Computed values

Formula	Symmetry	Case	Method	Remark	Result
GaSb	F-43m	interstitial Be at the Sb core of the 30° Shockley partial, Burgers vector 1/6⟨112⟩, line along ⟨110⟩, glide plane (111), core structure: glide set, with its core atoms paired along the line, one defect per 17.3 Å of line	dielectric-dependent r2SCAN hybrid on r2SCAN geometries	the same calculation in r2SCAN missed its lab check in Si; an electronic state is unsure	binding energy to the dislocation in charge state 0 (positive = attractive) 0.90 eV
SiC	No. 186	interstitial Na atom at the C-type core of the Frank partial of vacancy character, 4H polytype, b = 1/4[0001], line direction ⟨11-20⟩, fault plane (0001), lowest-energy core found, one defect every 12.3 Å along the line	r2SCAN meta-GGA	this method missed its lab check in Si; the clean core has a lower form, which was corrected for; the core shifts or is rebuilt, so it depends on the defects' spacing	E$_{b}$ to the dislocation (E$_{b}$ > 0 attractive), E$_{F}$ − E$_{VBM}$ = 0.57 eV 4.05 eV; E$_{b}$ to the dislocation (E$_{b}$ > 0 attractive), E$_{F}$ − E$_{VBM}$ = 1.74 eV 4.56 eV
Au	No. 225	Au-site Co impurity at the 60° dislocation (b = 1/2⟨110⟩), Burgers vector b = 1/2⟨110⟩, ξ = ⟨110⟩, glide on (111), linear defect density of 1 per 8.7 Å	RPBE on PBEsol geometries	the same calculation in r2SCAN missed its lab check in other metals	binding energy to the dislocation (positive = attractive) 0.07 eV
GaAs	No. 216	Sb_As at the As core of the 30° Shockley partial dislocation, Burgers vector 1/6⟨112⟩, line along ⟨110⟩, glide plane (111), core structure: glide set, with its core atoms paired along the line, one defect per 16.0 Å of line	HSE06 on r2SCAN geometries	the same calculation in r2SCAN missed its lab check in Si	E$_{b}$ to the dislocation (E$_{b}$ > 0 attractive), E$_{F}$ − E$_{VBM}$ = 0.12 eV 0.24 eV; E$_{b}$ to the dislocation (E$_{b}$ > 0 attractive), E$_{F}$ − E$_{VBM}$ = 0.93 eV 0.24 eV
InP	No. 216	In-site Si at the In core of the 90° Lomer dislocation, Burgers vector 1/2⟨110⟩, line along ⟨110⟩, glide plane (001), core structure: 5/7 ring, one defect per 16.7 Å of line	HSE06 on r2SCAN geometries	the same calculation in r2SCAN missed its lab check in Si; includes the potential of a charged line, which depends on the cell; the crystal between the cell's cores is strongly sheared	binding energy to the dislocation in charge state +1 (positive = attractive) 1.50 eV
Si	Fd-3m	interstitial Zn at the Frank partial of vacancy type, Burgers vector 1/3⟨111⟩, line along ⟨110⟩, fault plane (111), core structure: 5/7 ring, with every atom fourfold, one defect per 15.4 Å of line	dielectric-dependent r2SCAN hybrid on r2SCAN geometries	the same calculation in r2SCAN missed its lab check	defect–dislocation binding energy at midgap E$_{F}$, q = 0 at the core and q = +1 in the bulk, positive for attraction 1.46 eV
C	No. 227	interstitial carbon atom at a 90° Shockley partial dislocation, Burgers vector 1/6⟨112⟩, line along ⟨110⟩, glide plane (111), core structure: glide set, with the double-period reconstruction, one defect per 10.1 Å of line	HSE06 on r2SCAN geometries	the same calculation in r2SCAN missed its lab check in Si	E$_{b}$ to the dislocation (E$_{b}$ > 0 attractive), E$_{F}$ − E$_{VBM}$ = 0.01 eV 7.54 eV; E$_{b}$ to the dislocation (E$_{b}$ > 0 attractive), E$_{F}$ − E$_{VBM}$ = 4.81 eV 8.49 eV
ZnSe	F-43m	interstitial Cu at the Se core of the 30° Shockley partial, Burgers vector 1/6⟨112⟩, line along ⟨110⟩, glide plane (111), lowest core structure found, one defect per 16.0 Å of line	dielectric-dependent r2SCAN hybrid on r2SCAN geometries	the same calculation in r2SCAN missed its lab check in Si; includes the potential of a charged line, which depends on the cell	binding energy to the dislocation in charge state +1 (positive = attractive) 1.59 eV
W	No. 229	interstitial carbon atom at the 71° 1/2⟨111⟩ dislocation (mixed character), Burgers vector b = 1/2⟨111⟩, ξ = ⟨111⟩, glide on (110), linear defect density of 1 per 8.2 Å	DFT (PBEsol)	the same calculation in r2SCAN missed its lab check	binding energy to the dislocation (positive = attractive) 1.95 eV
Al	No. 225	O_i at the 1/2⟨110⟩ 60° dislocation, Burgers vector b = 1/2⟨110⟩, ξ = ⟨110⟩, glide on (111), linear defect density of 1 per 8.5 Å	DFT (PBEsol)	the same calculation in r2SCAN missed its lab check	binding energy to the dislocation (positive = attractive) 0.14 eV
Pt	Fm-3m	Ag on Pt's site at the 1/2⟨110⟩ edge dislocation, Burgers vector 1/2⟨110⟩, line along ⟨112⟩, glide plane (111), one defect per 9.6 Å of line	r2SCAN on PBEsol geometries	this method missed its lab check in other metals	binding energy to the dislocation (positive = attractive) 0.28 eV
Ge	Fd-3m	Pt on Ge's site at the 90° Shockley partial, Burgers vector 1/6⟨112⟩, line along ⟨110⟩, glide plane (111), core structure: glide set, with the double-period reconstruction, one defect per 16.1 Å of line	dielectric-dependent r2SCAN hybrid on r2SCAN geometries	the same calculation in r2SCAN missed its lab check in Si; an electronic state is unsure	defect–dislocation binding energy at midgap E$_{F}$, q = -2 at the core and q = 0 in the bulk, positive for attraction 0.96 eV